Simulation summary

PBE0-D3(BJ)/SMD//B3LYP-D4 run on the aqueous cleavage of the Al-N bond of AlF2(H2O)-NHAl(OH)2(H2O) (a cluster model of AlN) by H3PO4, 3 further explicit waters, etchant at 1 mol/L, a path on which the metal first binds the new group (remark: this method missed its lab check; rough, as its top isn't a saddle; the metal has fewer neighbors than in many solids, so may react far more easily than its film; the metal may hold too few waters; ωB97M-V's barriers on metals are below measured ones; forms with a further bridge, which can be much lower, were left out) finished: Gibbs energy barrier at 25 °C (largest rise from the reactants or any minimum reached first) = 53.7 kJ/mol, log10 of the Eyring rate per bond in s⁻¹ (25 °C, 1 mol/L of etchant) = 3.4
r²SCAN-D4//ωB97X-D3(BJ) run on abstraction reaction Pt(CH3)2(CO)2 + Cl → Pt(CH2)(CH3)(CO)2 + HCl in the gas phase (remark: the same calculation in ωB97M-V missed its lab check on activation energies; the saddle lies below the separated products) finished: activation enthalpy at 298 K (from separated reactants, doublet path) = -59.1 kJ/mol
HISS + one-dimensional multiphonon theory with HSE06 coupling run on α-quartz O2Si (space group P3_221, No. 154), Ge at the Si position complexed with H at an interstitial site (Ge_Si–H_i), net spin moment: 0 μB for charge +1, 1 μB for charge 0 (remark: it has rearranged away from the named sites; one charge is never the lowest (negative U); one vibration describes it poorly; depends on where the coupling is taken; such values missed their lab check badly, and real capture can be far faster) finished: direct multiphonon capture cross-section at 300 K (hole capture at charge 0) = 3e-24 cm²
HISS run on F_i defect in amorphous In-Ga-Zn oxide, cation ratio In:Ga:Zn = 5:1:6, site average (remark: a learned potential made the glass; not checked against measurements; a lower hop is often missed; one hop doesn't show how mobile it is) finished: lowest single-hop barrier (charge -1, F moves to another place) = 0.99 eV
r²SCAN run on wz-GaN:Zn,Zr with 8.33% Zn and 8.33% Zr as percentages of all cation sites, (0001) film, equibiaxial strain 0%, one SQS realization (Ga40Zn4Zr4N48), lowest unconstrained path found for polarization switching in 48 f.u. (remark: not checked against measurements) finished: switching barrier = 97.5 meV per formula unit
HSE run on O on N's site with added H near the interface of Al2SiO5 on GaN(0001), 4.1 Å into the GaN from interface 1, the Ga face, (0001), of GaN against Al2SiO5 (remark: one site in one model; shallow levels aren't counted; its depth differs with its charge) finished: stable charge with the Fermi level at the VBM of GaN = 2 e, stable charge with the Fermi level at the CBM of GaN = 0.00 e
r²SCAN run on IrO2 (space group P4_2/mnm, No. 136), Os at the Ir position (OsIr), Δμ_i ≤ 0 and vacancy E_f ≥ 0 as the only bounds on the rich limits, no limits from other compounds (remark: not checked against measurements) finished: solution energy (Ir-rich, Os from bulk Os) = -0.54 eV, solution energy (O-rich, Os from bulk Os) = -3.40 eV
optB88-vdW//rev-vdW-DF2 run on reaction Ni(tmeda)Cl2* → Ni(CH3N(CH3)CH2CHN(CH3)CH3)Cl2* + H* on Ni/Si-terminated NiSi(010) (axes b < a < c), tmeda: tetramethylethylenediamine (remark: the same calculation in rev-vdW-DF2 missed its lab check; the surface itself rearranges; the path may rise further; a lower path, on which other bonds change too, may exist; it probably has a faster way to split; only an estimate, as no saddle converged; further bonds break past the saddle) finished: activation barrier from the adsorbed reactant = 1.48 eV, energy of the transition state relative to the gas-phase reactant = -1.56 eV
DD-r²SCAN run on ordered Hf0.5Zr0.5O2 (space group Pc, No. 7), C at the O position complexed with Ta at the Hf position (CO–TaHf), chemically ordered alloy, most stable configuration at every charge state (remark: not checked against measurements) finished: relaxation volume (charge -1, Fermi level at the valence band top) = 3.2 Å³, relaxation volume (charge -1, Fermi level at the conduction band bottom) = 1.1 Å³, slope of the formation energy with tensile biaxial strain in the (001) plane (charge -1, Fermi level at the valence band top) = -36 meV/%, slope of the formation energy with tensile strain under uniaxial stress along [100] (charge -1, Fermi level at the valence band top) = 7 meV/%
r²SCAN+rVV10 on rescaled rev-vdW-DF2 geometries run on subsurface F_i in TaSi2(10-12) (Si termination), most favorable subsurface site in the 2.15–4.3 Å depth range for the most weakly adsorbed atom at a coverage of 4.9 F atoms per nm² (5 per supercell), the rest left on the surface (remark: the same calculation in rev-vdW-DF2 missed its lab check on pure metals; a host atom moved far off its site) finished: energy relative to F on the surface = 3.74 eV
r²SCAN run on amorphous oxide of Ga and Zn in the atomic ratio 1:1, O atom (bonded to 2 Ga and 1 Zn; 2.68 Å from the defect) at interstitial H (charge -1; as H on metal; nearest metals Ga at 1.6 Å, Zn at 1.7 Å, Zn at 2.7 Å, Ga at 2.7 Å and Ga at 3.2 Å) (remark: not checked against measurements; a learned potential made the glass; usually not the lowest form at this charge; includes a lasting rearrangement of the glass; without the cell's charged background, about 0.2 eV higher per unit of positive charge; with the core hole its sign may differ) finished: initial-state O 1s binding-energy shift (relative to its element's mean in the defect-free film) = 0.22 eV, initial-state O 1s binding-energy shift (relative to the same atom without the defect) = 0.25 eV
HSE run on O monovacancy near the interface of ZnO(11-20) capped with amorphous Al2O3, 5.6 Å into the ZnO from interface 2, at a site bonded to 4 Zn, Fermi level at the VBM of ZnO, against O2 molecules (remark: one site in one model; not checked against measurements) finished: formation energy (charge +2) = 0.64 eV, formation energy (charge +1) = 2.56 eV, formation energy (charge 0) = 3.94 eV
r²SCAN+rVV10//rev-vdW-DF2 run on reaction CCC* → C2* + C* on Al-terminated D023-ZrAl3(110) (remark: the same calculation in rev-vdW-DF2 missed its lab check; the surface itself rearranges) finished: activation barrier from the adsorbed reactant = 2.41 eV
HSE run on cubic O3Sc2 (space group Ia-3, No. 206), Ta at the Sc position (TaSc), 24d Wyckoff site, 6-fold oxygen coordination, average distance 2.12 Å, chemical potentials equal to those of the pure elements (remark: a hybrid suits this metal reservoir poorly; not checked against measurements) finished: formation energy with Fermi level in mid gap = 0.96 eV, most stable charge with Fermi level in mid gap = 2 e, formation energy with Fermi level at valence band top (charge +2) = -4.75 eV, formation energy with Fermi level at valence band top (charge +1) = -0.09 eV, formation energy with Fermi level at valence band top (charge 0) = 4.72 eV, formation energy with Fermi level at valence band top (charge -1) = 9.83 eV
RPBE//rev-vdW-DF2 run on reaction AlH2(dmap)* → AlH2* + dmap* on Al/Cu-terminated θ-CuAl2(101), dmap: 1-dimethylamino-2-propoxide (remark: the barrier may be far too high, as the path may not begin at the reactant's lowest pose; DFT didn't follow the whole path) finished: energy of the transition state relative to the gas-phase reactant = 0.37 eV
GGA-PBEsol run on polar orthorhombic (Pca21) HfO2 with N on 3.12% of the anion sites and F on 3.12% of the anion sites, unclamped Hf32O60N2F2 supercell, homogeneous polarization inversion that interconverts the polar and nonpolar layers (remark: not checked against measurements; another path to the same state is lower) finished: switching barrier = 105.5 meV per formula unit